{"compound": "a-In–Ga–Zn–O with cation ratio In:Ga:Zn = 2:3:1", "system": "In atom (bonded to 4 O; to 5 O without the defect; 2.35 Å from the defect) at an O vacancy (charge +2; the missing O was bonded to 2 In and 1 Ga; nearest metals In at 2.1 Å, In at 2.4 Å, Ga at 2.8 Å, Ga at 3.1 Å and Zn at 3.3 Å)", "method": "r²SCAN", "remark": "not checked against measurements; a learned potential made the glass; includes a lasting rearrangement of the glass; without the cell's charged background, about 0.2 eV higher per unit of positive charge; with the core hole its sign may differ", "In 1s XPS binding energy shift (initial-state approximation) referenced to the mean of all In sites in the defect-free film [eV]": 0.74, "In 1s binding energy shift in the initial-state approximation, relative to the same atom without the defect [eV]": 0.37}
{"compound": "reaction Ni(tmeda)Cl2* → Ni(CH3N(CH2)CH2CH2N(CH3)CH3)Cl2* + H* on Ni/Si-terminated NiSi(111) precovered with 5.2 Cl per nm²", "system": "1.54 nm² cell, tmeda: tetramethylethylenediamine", "method": "harmonic transition-state theory on rev-vdW-DF2", "remark": "this method missed its lab check on clean surfaces' barriers; the layer rearranges into a higher form than its reference, and a lower one may exist; the search may have missed a lower arrangement of the layer; may be too fast, as any rise to the separated fragments isn't counted", "log10(kf/s⁻¹) at 200 °C": -6.7, "log10(kf/s⁻¹) at 300 °C": -3.4, "log10(kf/s⁻¹) at 400 °C": -1.1, "log10 γ (reaction probability per gas-phase collision with the surface, no blocking by the layer, 300 °C)": -11.1}
{"compound": "Co(CO)2* → Co(CO)* + CO* on CO-precovered (6.6 nm⁻²) Al/Co-terminated CoAl(110)", "system": "0.91 nm² cell", "method": "harmonic transition-state theory on r²SCAN+rVV10//rev-vdW-DF2", "remark": "the same calculation in rev-vdW-DF2 missed its lab check on clean surfaces' barriers; the energy of spin polarization is rev-vdW-DF2's; the program warned about an electronic state; the layer rearranges into a higher form than its reference, and a lower one may exist; the slab's lower magnetic state isn't used", "log10(kf/s⁻¹) at 200 °C": 2.1, "log10(kf/s⁻¹) at 300 °C": 4.1, "log10(kf/s⁻¹) at 400 °C": 5.5}
{"compound": "cubic Mo", "space_group": "Im-3m", "system": "random substitution of molybdenum by tin, 6.0 per 100 lattice sites, atoms at rest, averaged over directions", "method": "PBEsol + Kubo-Greenwood", "residual resistivity ρ0 [μΩ-cm]": 47.1, "specific residual resistivity of the defects ρ0/c [μΩ cm per % of sites]": 7.9}
{"compound": "MgAl2O4 spinel", "system": "P_i defect, in the growth that favours it most, with chemical potentials relative to the elements of 0 eV for P", "method": "r²SCAN with HSE06 band edges", "remark": "a lower state may be missing; not checked against measurements", "energy of formation for net charge +2 with the electron chemical potential at the VBM [eV]": 0.33, "energy of formation for net charge 0 with the electron chemical potential at the VBM [eV]": 8.01, "energy of formation for net charge -1 with the electron chemical potential at the VBM [eV]": 13.22}
{"compound": "(111) SrF2 surface", "system": "top Sr atom (originally bonded to 7 F) carrying 1 NH3, 1.29 nm² cell", "method": "r²SCAN+rVV10", "Bader charge on Sr [e]": 1.71, "Σq_Bader over the ligands [e]": 0.03, "outward movement of the Sr atom [Å]": 0.08, "shortest strontium–surface bond length [Å]": 2.51, "number of surface atoms still bonded to the Sr atom": 7}
{"compound": "amorphous In-Ga-Zn oxide (In:Ga:Zn = 3:2:1)", "system": "Zn atom (bonded to 4 O; 3.76 Å from the defect) at interstitial H (charge -1; as H on metal; nearest metals Ga at 1.6 Å, In at 2.3 Å, Zn at 2.7 Å, In at 2.8 Å and In at 3.3 Å)", "method": "r²SCAN", "remark": "such values missed their lab check; a learned potential made the glass; usually not the lowest form at this charge", "⁶⁷Zn quadrupolar coupling constant C_Q [MHz]": 46.0, "EFG asymmetry parameter η": 0.57}
{"compound": "AbbA BccB AbbA BaaB-stacked 4-layer GaS", "system": "sites lettered from the bottom, anions in capitals", "method": "rev-vdW-DF2", "remark": "not checked against measurements", "interplanar spacing across the van der Waals gap between layers 1 and 2 from the bottom [Å]": 3.129, "interplanar spacing across the van der Waals gap between layers 2 and 3 from the bottom [Å]": 3.123, "interplanar spacing across the van der Waals gap between layers 3 and 4 from the bottom [Å]": 3.161}